First-principles data

formula, symmetry, system, method, number of unpaired electrons in the +2 charge state, number of unpaired electrons in the +1 charge state, number of unpaired electrons in the 0 charge state, number of unpaired electrons in the -1 charge state, number of unpaired electrons in the -2 charge state
dolomite CaMg(CO3)2, R-3, V_{O}, r2SCAN with HSE06 band edges, 0.00, 1, 0.00, 1, 0.00